Calculated properties

Within r2SCAN, Al5Zn7Sr (space group Imm2) is found to have a nearest neighbours (Zn–Zn) of 2.55 Å, a nearest neighbours (Zn–Al) of 2.61 Å, a nearest neighbours (Al–Al) of 2.68 Å and a nearest neighbours (Sr–Zn) of 3.13 Å.

MgPuF6 (space group C2/m) was studied in r²SCAN+U, where its calculated band gap equals 2.2 eV.

SnRh5Zr2 (space group Pbam) was studied in r2SCAN, where its mean Bader charge (Zr) equals 1.74 e, its mean Bader charge (Rh) equals -0.78 e and its mean Bader charge (Sn) equals 0.43 e.

Within r2SCAN, TiIr2 (space group C2/m) is found to have an interband ε2 (0.5 eV) of 52, an interband ε2 (0.75 eV) of 45, an interband ε2 (1 eV) of 39, an interband ε2 (1.25 eV) of 38, an interband ε2 (1.5 eV) of 37 and an interband ε2 (2 eV) of 34.